BAs (boron monoarsenide) in F-43m, [110] tensile deformation with full transverse and shear relaxation | RPBE (remark: not checked against measurements) | engineering strain corresponding to the ideal tensile strength: 22.5 %
HCHO adsorbed on Mo(111) | detailed balance with unit sticking on rev-vdW-DF2 (remark: this method missed its lab check on binding energies) | lg(k_des/s⁻¹) at T = 200 °C: -5.7 | lg(k_des/s⁻¹) at T = 300 °C: -1.8 | lg(k_des/s⁻¹) at T = 400 °C: 0.9
bare non-crystalline InGaZnO4, Cl atom (in Cl5Si2; bonded to Si, and to Zn of the surface) of reacted Si2Cl6 (split into Cl5Si2 (on O and Zn) and Cl (on Ga)), 0.86 nm⁻² coverage | PBEsol ΔSCF on r²SCAN+rVV10 geometries (remark: not checked against measurements; one small patch, and a learned potential made the glass; other products may be lower) | ΔEB(Cl 2p3/2) relative to Si-bonded Cl in Si2Cl6 gas: -0.22 eV
alpha-quartz silicon(IV) oxide in P3221, N-for-O substitution neighboring a N-for-O substitution, charge +1, spin 1/2, about C1 symmetry, nucleus: Si with 3 O at 1.58 to 1.61 Å and 1 N at 1.81 Å, 1.81 Å from the atom with the most spin | DD-PBE0 on HSE06 geometries (remark: the isotropic part lacks core polarization) | Si-29 contact hyperfine constant: 15.7 MHz | b(²⁹Si) (A∥ = a + 2b): -0.62 MHz